Calculated properties

Pt2Cu5Zn (Pbam), neutral Zn vacancy, 32-atom cell, from the pure elements
functional: HSE06
remark: doubtful: it includes the strain energy of another functional's geometry
E_form: 2.21 eV

C1 Hf1 N1 Zr1 (P4mm, tetragonal), neutral antisite Zr on the Hf sublattice (next to 1 C and 5 N), 48-atom simulation cell, with respect to the elemental phases
functional: vdW-DF3-opt1
remark: doubtful: it includes the strain energy of another functional's geometry
E_form: -0.02 eV

indium gallium arsenide (In₄GaAs₅) (Cm, monoclinic), neutral missing In atom (site 4 of 4), 30-atom simulation cell, with respect to the elemental phases
functional: AM05
remark: doubtful: it includes the strain energy of another functional's geometry
E_form: 3.30 eV

barium yttrium iron oxide (Ba₃YFe₂O₉) (P-3m1, trigonal), neutral missing Ba atom (site 2 of 2), 30-atom simulation cell, with respect to the elemental phases
functional: PBEsol
E_form: 7.54 eV

francium rubidium antimonide (FrRbSb₃) (Fmmm, orthorhombic), neutral missing Rb atom, 30-atom simulation cell, with respect to the elemental phases
functional: PET-MAD-S 1.6 (machine-learned potential)
E_form: 2.28 eV

tantalum niobium boride (Ta₂NbB₆) (P-31m, trigonal), neutral missing B atom, 27-atom simulation cell, with respect to the elemental phases
functional: LDA
remark: doubtful: it includes the strain energy of another functional's geometry
E_form: 0.36 eV

Ti₂TaZn₆ intermetallic (P6/mmm, hexagonal), neutral antisite Ta on the Zn sublattice, 27-atom simulation cell, with respect to the elemental phases
functional: PBEsol
E_form: 1.52 eV

Mg₅Y₆Bi intermetallic (Immm, orthorhombic), neutral missing Mg atom (site 2 of 3), 24-atom simulation cell, with respect to the elemental phases
functional: optB88-vdW
remark: doubtful: it includes the strain energy of another functional's geometry
E_form: 1.57 eV

MgCu2Zn10 (P-1), neutral Cu vacancy, 26-atom cell, from the pure elements
functional: r2SCAN
E_form: 0.65 eV

Y₅Co₂Pt intermetallic (Fmmm, orthorhombic), neutral antisite Pt on the Co sublattice, 32-atom simulation cell, with respect to the elemental phases
functional: PBEsol
E_form: -1.90 eV

Ti₂Ru₃Ir₃Al₄ intermetallic (Imm2, orthorhombic), neutral missing Ru atom (site 2 of 3), 24-atom simulation cell, with respect to the elemental phases
functional: PBEsol
E_form: 2.19 eV

HfCoAl5 (P4/mmm), neutral Co vacancy, 28-atom cell, from the pure elements
functional: HSE06
remark: doubtful: it includes the strain energy of another functional's geometry
E_form: 1.90 eV

scandium phosphide (Sc₇P₃) (P6₃mc, hexagonal), neutral missing P atom, 40-site supercell, μ_Sc at the Sc-rich limit
functional: r2SCAN+rVV10
E_form: 0.75 eV

Cd6 S1 Se1 Te4 (P3m1, trigonal), neutral missing Cd atom (site 6 of 6), 36-atom simulation cell, with respect to the elemental phases
functional: N12
remark: doubtful: it includes the strain energy of another functional's geometry
E_form: 2.96 eV

MoPt9Cu2 (P4/mmm), neutral Pt vacancy (site 1 of 4), 48-atom cell, from the pure elements
functional: r2SCAN+D3(BJ)
E_form: 1.51 eV

GdFe₅ intermetallic (P6/mmm, hexagonal), neutral missing Fe atom (6-fold site), 36-site supercell, μ_Fe at the Fe-rich limit
functional: PBEsol
E_form: 1.79 eV

titanium niobium nitride (TiNb₂N₃) (P-6m2, hexagonal), neutral missing Ti atom, 48-atom simulation cell, with respect to the elemental phases
functional: PBEsol
E_form: 3.40 eV

Li2RhGa (F-43m), neutral Rh vacancy, 32-atom cell, from the pure elements
functional: LDA
E_form: 1.21 eV

scandium gallium aluminum nitride (Sc₄GaAl₃N₈) (Cm, monoclinic), neutral H interstitial, 32-atom simulation cell, with respect to the elemental phases
functional: MS-PBEl
remark: doubtful: it includes the strain energy of another functional's geometry
E_form: 2.13 eV

In4 S3 Se3 (Cm, monoclinic), neutral missing In atom (site 3 of 4), 30-atom simulation cell, with respect to the elemental phases
functional: r2SCAN+D4
remark: doubtful: it includes the strain energy of another functional's geometry
E_form: 4.51 eV

TiPt4Se5Te5 (P3m1), neutral Ti interstitial, 45-atom cell, from the pure elements
functional: LDA
remark: doubtful: it includes the strain energy of another functional's geometry
E_form: -1.80 eV

Hf1 O8 Si1 Ti2 (P2/m, monoclinic), neutral missing O atom (next to 2 Hf and 1 Ti), 48-atom simulation cell, with respect to the elemental phases
functional: HSE06
remark: doubtful: it includes the strain energy of another functional's geometry
E_form: 6.14 eV

barium copper tungsten oxide (Ba₂CuWO₆) (I4/mmm, tetragonal), neutral missing O atom (5-fold site), 30-atom simulation cell, with respect to the elemental phases
functional: r2SCAN+D3(BJ)
remark: doubtful: it includes the strain energy of another functional's geometry
E_form: 3.96 eV

Al4 As1 In1 Sb4 (R3m, rhombohedral), neutral missing Sb atom (site 2 of 4), 70-atom simulation cell, with respect to the elemental phases
functional: LDA
remark: doubtful: it includes the strain energy of another functional's geometry
E_form: 2.99 eV